O5 Se2 Zn1 (Pbcn), As on the Se site (AsSe) / r²SCAN+rVV10, against HSE06's band edges / defect's acceptor level, above the valence-band top: 1.59 eV / defect's deepest level, from the nearer band edge: 1.59 eV
(COS)(CO2)7 (P1), N on O's site / r²SCAN+rVV10, against HSE06's band edges / defect's acceptor level, above the valence-band top: 4.71 eV / defect's deepest level, from the nearer band edge: 1.95 eV / peak energy of the acceptor's emission: 1.59 eV / defect's classical barrier to capture: 1.75 eV
Y3ZnPO3F2 (R-3m), Ca on Y's site / a hydrogen-like model (on r²SCAN's band mass) (remark: a hydrogen-like estimate) / defect's acceptor level, above the valence-band top: 0.04 eV / defect's deepest level, from the nearer band edge: 0.04 eV
Mg1 O5 Te2 (Pbcn), Sb on the Te site (SbTe) / r²SCAN+rVV10, against HSE06's band edges / defect's acceptor level, above the valence-band top: 0.75 eV / defect's deepest level, from the nearer band edge: 0.75 eV
Cu2 Ga1 O4 Sc1 (P2/m), N on the O site (NO) / r²SCAN, against HSE06's band edges / defect's acceptor level, above the valence-band top: 0.66 eV / defect's deepest level, from the nearer band edge: 0.66 eV / peak energy of the acceptor's emission: 1.76 eV / defect's classical barrier to capture: 1.57 eV
Al1 Be2 Cu1 Mg4 Te20 Zn12 (I-4), Li on the Zn site (LiZn) / r²SCAN, against HSE06's band edges / defect's acceptor level, above the valence-band top: 0.45 eV / defect's deepest level, from the nearer band edge: 0.45 eV / peak energy of the acceptor's emission: 1.74 eV / defect's classical barrier to capture: 6.05 eV
Mg2 O6 Pb1 Sn1 (R3), Li on the Mg site (LiMg) / r²SCAN, against HSE06's band edges / defect's acceptor level, above the valence-band top: 1.15 eV / defect's deepest level, from the nearer band edge: 1.15 eV
Cu2 Hf1 K2 Te4 (P42/mcm), H interstitial (H_i) / r²SCAN, against HSE06's band edges / defect's acceptor level, above the valence-band top: 0.88 eV / defect's deepest level, from the nearer band edge: 0.88 eV
Al3 In1 Sb4 (Pmc21), Zn on the Al site (ZnAl) / a hydrogen-like model (on r²SCAN's band mass) (remark: a hydrogen-like estimate) / defect's acceptor level, above the valence-band top: 0.03 eV / defect's deepest level, from the nearer band edge: 0.03 eV
La2O2Te (I4/mmm), Sb on Te's site / r²SCAN, against HSE06's band edges / defect's acceptor level, above the valence-band top: 0.97 eV / defect's deepest level, from the nearer band edge: 0.97 eV / peak of the defect's emission: 1.38 eV / defect's classical barrier to capture: 1.12 eV
S1 Sr2 Te1 (R-3m), Rb on the Sr site (RbSr) / r²SCAN, against HSE06's band edges / defect's acceptor level, above the valence-band top: 0.38 eV / defect's deepest level, from the nearer band edge: 0.38 eV
Al1 Hf1 Na1 O4 (Pnma), Na vacancy (VNa) / r²SCAN, against HSE06's band edges / defect's acceptor level, above the valence-band top: 1.45 eV / defect's deepest level, from the nearer band edge: 1.45 eV
Hf1 Mg1 O3 (R-3), Cl interstitial (Cl_i) / r²SCAN, against HSE06's band edges / defect's acceptor level, above the valence-band top: 2.82 eV
As1 Ca2 I1 (R-3m), Te on the I site (TeI) / a hydrogen-like model (on r²SCAN's band mass) (remark: a hydrogen-like estimate) / defect's acceptor level, above the valence-band top: 0.12 eV / defect's deepest level, from the nearer band edge: 0.12 eV
Al12 C5 S8 (I-4), N on the S site (NS) / r²SCAN+rVV10, against HSE06's band edges / defect's acceptor level, above the valence-band top: 0.65 eV / defect's deepest level, from the nearer band edge: 0.65 eV
Al2 Mg1 S2 Te2 (R-3m), Li on the Mg site (LiMg) / r²SCAN+rVV10, against HSE06's band edges / defect's acceptor level, above the valence-band top: 0.54 eV / defect's deepest level, from the nearer band edge: 0.54 eV / peak of the defect's emission: 2.09 eV / defect's classical barrier to capture: 2.59 eV